Computed values

| Formula | Space group | Functional | Stokes shift of the Eu²⁺ emission [eV] |
|---|---|---|---|
| monoclinic AlGaLu2O6 | No. 14 | r2SCAN+U ΔSCF | 0.71 |